tetragonal Lu₂IrPd in P4/mmm | DFT-r2SCAN | formation enthalpy -0.99 eV per atom
Rh2B in Pnma | DFT-r2SCAN | formation enthalpy -0.23 eV per atom
tetragonal KLiBe₂F₆ in P4₂/n | r2SCAN+rVV10 | formation enthalpy -3.38 eV per atom
tetragonal sodium tetrabromogallate (NaGaBr₄) in I4₁/a | r2SCAN+rVV10 | formation enthalpy -1.22 eV per atom
BiSn2Te2 in I4/mmm | DFT-r2SCAN | formation enthalpy -0.17 eV per atom
cubic HgPb₃ in Pm-3m | r2SCAN+rVV10 | formation enthalpy 0.02 eV per atom
rhombohedral chromium silicon tritelluride (CrSiTe₃) in R-3 | r2SCAN+rVV10 | formation enthalpy -0.33 eV per atom
orthorhombic CsRb₃AgSb in Cmcm | DFT-r2SCAN | formation enthalpy -0.27 eV per atom
Gd3B2N4 in Immm | DFT-r2SCAN | formation enthalpy -1.55 eV per atom
Rb6HCl3 in P3m1 | r2SCAN+rVV10 | formation enthalpy -1.39 eV per atom
orthorhombic HfTiSi₄ in Amm2 | DFT-r2SCAN | formation enthalpy -0.55 eV per atom
trigonal CsBa₂Au₃ in P-3m1 | DFT-PBE | formation enthalpy -0.55 eV per atom
monoclinic GaPSeS₃ in P2₁/c | r2SCAN+rVV10 | formation enthalpy -0.47 eV per atom
orthorhombic BaAu₂In₂ in Pnma | DFT-r2SCAN | formation enthalpy -0.66 eV per atom
hexagonal Pb₃SnSiS₇ in P6₃ | r2SCAN+rVV10 | formation enthalpy -0.66 eV per atom
cubic ScRhZn₂ in Fm-3m | DFT-PBE | formation enthalpy -0.48 eV per atom
RbCaF3 in Pm-3m | r2SCAN+rVV10 | formation enthalpy -3.76 eV per atom
cubic MoZn₂ in Fd-3m | DFT-r2SCAN | formation enthalpy -0.02 eV per atom
tetragonal Li₂CuUO₄ in I-4m2 | r2SCAN+U | formation enthalpy -2.39 eV per atom
tetragonal KCuO in I4/mmm | DFT-HSE06 | formation enthalpy -1.02 eV per atom
GeCl2 in P21/c | rev-vdW-DF2 | formation enthalpy -0.92 eV per atom
cinnabar-type mercuric selenide in P3₁21 | r2SCAN+rVV10 | formation enthalpy -0.25 eV per atom; vs experiment: HgSe (α, F-43m): formation enthalpy = -57 kJ/mol (298.15 K, evaluated from vapour pressure, emf and solubility data)
cubic LuPd₂Sn in Fm-3m | DFT-r2SCAN | formation enthalpy -0.89 eV per atom
trigonal Li₂TiP₂ in P-3m1 | DFT-PBEsol | formation enthalpy -0.80 eV per atom
tetragonal K₂Pd₂In in P4/nmm | DFT-r2SCAN | formation enthalpy -0.28 eV per atom
hexagonal Ti₃Tc₂Si₃C in P6₃/mcm | DFT-r2SCAN | formation enthalpy -0.78 eV per atom
NaAsF6 in P312 | DFT-r2SCAN | formation enthalpy -2.58 eV per atom
Ag4O in P-43m | DFT-r2SCAN | formation enthalpy -0.05 eV per atom
AcBrF2 in R-3m | r2SCAN+rVV10 | formation enthalpy -3.89 eV per atom
rhombohedral Li₂PdF in R-3m | DFT-r2SCAN | formation enthalpy -1.74 eV per atom
cubic TbNi₂Sn in Fm-3m | DFT-r2SCAN | formation enthalpy -0.45 eV per atom
triclinic MgBeIn₂Te₅ in P1 | DFT-r2SCAN | formation enthalpy -0.57 eV per atom